DFT results

La$_2$TiRh$_3$Ge$_4$ (lanthanum titanium rhodium germanide) (P$\bar{4}$m2, #115) was studied in DFT (r2SCAN), where its absorptive part of the interband relative permittivity at 0.5 eV equals 56, its absorptive part of the interband relative permittivity at 0.75 eV equals 36, its absorptive part of the interband relative permittivity at 1 eV equals 27, its absorptive part of the interband relative permittivity at 1.25 eV equals 28, its absorptive part of the interband relative permittivity at 1.5 eV equals 27 and its absorptive part of the interband relative permittivity at 2 eV equals 14.

intermetallic MgPt$_9$In$_2$ (P4/mmm, #123) was studied in DFT (r2SCAN), where its absorptive part of the interband relative permittivity at 0.5 eV equals 50, its absorptive part of the interband relative permittivity at 0.75 eV equals 35, its absorptive part of the interband relative permittivity at 1 eV equals 34, its absorptive part of the interband relative permittivity at 1.25 eV equals 27, its absorptive part of the interband relative permittivity at 1.5 eV equals 27 and its absorptive part of the interband relative permittivity at 2 eV equals 39.

Within DFT (r2SCAN), intermetallic Sr$_2$NiZn$_2$ (C2/m, #12) is found to have an absorptive part of the interband relative permittivity at 0.5 eV of 84, an absorptive part of the interband relative permittivity at 0.75 eV of 44, an absorptive part of the interband relative permittivity at 1 eV of 26, an absorptive part of the interband relative permittivity at 1.25 eV of 18, an absorptive part of the interband relative permittivity at 1.5 eV of 17 and an absorptive part of the interband relative permittivity at 2 eV of 13.

Within DFT (r2SCAN), ScCo$_2$Sb (scandium cobalt antimonide) (Fm$\bar{3}$m, #225) is found to have an absorptive part of the interband relative permittivity at 0.5 eV of 7.6, an absorptive part of the interband relative permittivity at 0.75 eV of 6.5, an absorptive part of the interband relative permittivity at 1 eV of 4.8, an absorptive part of the interband relative permittivity at 1.25 eV of 5.1, an absorptive part of the interband relative permittivity at 1.5 eV of 9.0 and an absorptive part of the interband relative permittivity at 2 eV of 23.